Rb3ScCl6 in Fm-3m
functional: r2SCAN+rVV10 shifted to the HSE06 gap
refractive index n (λ → ∞): 1.61
ion-clamped dielectric constant: 2.59
index of refraction at 589 nm: 1.63
Abbe value: 39
direct absorption onset at α = 1 μm⁻¹: 5.97 eV
computed onset–gap separation (E_onset − E_gap): 0.22 eV

Sr4SeS3 in P4/mmm
functional: r2SCAN+rVV10 shifted to the HSE06 gap
refractive index n (λ → ∞): 2.10
ion-clamped dielectric constant: 4.42
index of refraction at 589 nm: 2.19
birefringence in the long-wavelength limit: 0.001
refractive-index anisotropy at 589 nm: 0.002
Abbe value: 17

TmNbO4 in C2/c
functional: r2SCAN shifted to the HSE06 gap
refractive index n (λ → ∞): 2.10
ion-clamped dielectric constant: 4.43
index of refraction at 589 nm: 2.15
birefringence in the long-wavelength limit: 0.116
refractive-index anisotropy at 589 nm: 0.126
Abbe value: 37

Cs2PdAt2Cl4 in I4/mmm
functional: r2SCAN shifted to the HSE06 gap + SOC
refractive index n (λ → ∞): 2.67
ion-clamped dielectric constant: 7.15
birefringence in the long-wavelength limit: 1.266
refractive-index anisotropy at 589 nm: 0.150
direct absorption onset at α = 1 μm⁻¹: 1.20 eV
computed onset–gap separation (E_onset − E_gap): 0.31 eV

Fe3Cr2Ti(PO4)6 in P1
functional: r2SCAN+U shifted to the HSE06 gap
refractive index n (λ → ∞): 1.85
ion-clamped dielectric constant: 3.42
index of refraction at 589 nm: 1.86
birefringence in the long-wavelength limit: 0.042
refractive-index anisotropy at 589 nm: 0.210
direct absorption onset at α = 1 μm⁻¹: 1.61 eV

Sr2CuNSe in P4/mmm
functional: r2SCAN shifted to the HSE06 gap
refractive index n (λ → ∞): 2.52
ion-clamped dielectric constant: 6.34
index of refraction at 589 nm: 2.76
birefringence in the long-wavelength limit: 0.275
refractive-index anisotropy at 589 nm: 0.442
direct absorption onset at α = 1 μm⁻¹: 1.66 eV

SnGeO3 in R-3
functional: r2SCAN+rVV10 shifted to the HSE06 gap
refractive index n (λ → ∞): 2.08
ion-clamped dielectric constant: 4.32
index of refraction at 589 nm: 2.17
birefringence in the long-wavelength limit: 0.081
refractive-index anisotropy at 589 nm: 0.103
Abbe value: 16

B1 radium sulphide
functional: r2SCAN+rVV10 shifted to the HSE06 gap
refractive index n (λ → ∞): 2.08
ion-clamped dielectric constant: 4.33
index of refraction at 589 nm: 2.17
Abbe value: 16
direct absorption onset at α = 1 μm⁻¹: 3.31 eV
computed onset–gap separation (E_onset − E_gap): 0.00 eV

Ba2Se3S in P1
functional: r2SCAN+rVV10 shifted to the HSE06 gap
refractive index n (λ → ∞): 2.42
ion-clamped dielectric constant: 5.87
index of refraction at 589 nm: 2.97
birefringence in the long-wavelength limit: 0.751
refractive-index anisotropy at 589 nm: 1.665
direct absorption onset at α = 1 μm⁻¹: 2.10 eV

KTaTeO6 in P-31c
functional: r2SCAN shifted to the HSE06 gap
refractive index n (λ → ∞): 1.80
ion-clamped dielectric constant: 3.25
index of refraction at 589 nm: 1.84
birefringence in the long-wavelength limit: 0.125
refractive-index anisotropy at 589 nm: 0.139
Abbe value: 34

AgUI6 in P-31m
functional: r2SCAN+rVV10 shifted to the HSE06 gap
refractive index n (λ → ∞): 2.40
ion-clamped dielectric constant: 5.75
index of refraction at 589 nm: 2.51
birefringence in the long-wavelength limit: 0.121
refractive-index anisotropy at 589 nm: 0.365
direct absorption onset at α = 1 μm⁻¹: 1.58 eV

RbIn2NpI6 in R3
functional: r2SCAN+rVV10 shifted to the HSE06 gap
refractive index n (λ → ∞): 2.04
ion-clamped dielectric constant: 4.14
index of refraction at 589 nm: 2.13
birefringence in the long-wavelength limit: 0.010
refractive-index anisotropy at 589 nm: 0.012
Abbe value: 15